According to MS0, Fe₂PtPdSiGe [P4mm, tetragonal] (1 + 1 superlattice) has an E_form of -0.4 eV/atom. According to r²SCAN+rVV10, HfTiCr4 [Pmma] (2 + 2 superlattice) has an average DOS within approximately ±0.4 eV of the Fermi level of 0.618 states/eV per atom. At the HSE06 level, SnMgSeTe [P6₃mc, hexagonal] shows a calculated electronic band gap of 1.3 eV. According to MS0, a sheet of Mg2Ga2S5 (two layers, parallel, S over a deeper S) has a conduction band minimum below the vacuum level of 3.8 eV. According to rMGGAC, HfNbSeSTe₂ [P3m1, trigonal] (1 + 1 superlattice) has an average DOS within approximately ±0.4 eV of the Fermi level of 0.464 states/eV per atom. According to r²SCAN+rVV10, CaTlSeBr [R3m, rhombohedral] has a cell parameter a of 4.223 Å, a length of lattice vector c of 24.09 Å, a mass density of 5.401 g/cm³, a mean NN distance of 2.968 Å and a mean separation ⟨d⟩ between calcium and its 6 closest neighbors of 2.936 Å. According to PBEsol, Co4Pt2Cu3Ni3 [Pmc21] (2 + 2 superlattice) has an average DOS within approximately ±0.4 eV of the Fermi level of 1.099 states/eV per atom, a spin polarisation in the vicinity of the Fermi level of -61.66 % and a largest on-site spin moment of 1.741 μ_B. At the MACE-MPA-0 (machine-learned potential) level, Co2V2Se3S3 [P-1] (2 + 2 superlattice) shows an E_form of -0.6 eV/atom.